First-principles data

| Crystal | Space group | Theory | Ratio of absorption cross-section to particle volume for a small sphere suspended in water at wavelengths of 400 to 700 nm [μm²/μm³] | Ratio of absorption cross-section to particle volume for a small sphere suspended in water at wavelengths of 700 to 1350 nm [μm²/μm³] |
|---|---|---|---|---|
| Sc4ZrCo5 | P4/mmm | r²SCAN | 11 | 7.1 |
| Mg6NiRh2 | P4_2/mnm | r²SCAN | 22 | 6.1 |
| EuAuIn | Pnma | r²SCAN | 22 | 5.7 |
| PdGe4 | P4/nbm | r²SCAN+rVV10 | 9.7 | 2.9 |
| Ti2NiRu | P4/mmm | r²SCAN | 8.1 | 5.6 |
| La3Ag9Al2 | Immm | r²SCAN | 28 | 4.4 |
| CaLa2Pd4Ga2 | C2/m | r²SCAN | 25 | 5.4 |
| Y3Ru2Cu | P4/mmm | r²SCAN | 21 | 6.2 |
| Tm4Ni2InGe4 | C2/m | r²SCAN | 13 | 4.9 |
| Y2CoRu3Si4 | P-4m2 | r²SCAN | 19 | 7.6 |
| ordered AuIn1.5Ga0.5 | P-4m2 | r²SCAN | 8.8 | 4.0 |
| Ca2Pd4P3 | I-4m2 | r²SCAN | 21 | 7.4 |
| Ti3Co2Ni | P4/mmm | r²SCAN | 8.6 | 7.4 |
| GdFeCoSi2 | I-4m2 | r²SCAN | 16 | 7.2 |
| PdAl2 | Fm-3m | r²SCAN | 39 | 0.97 |
| Pt2Cu2Au | Cmmm | r²SCAN | 17 | 3.3 |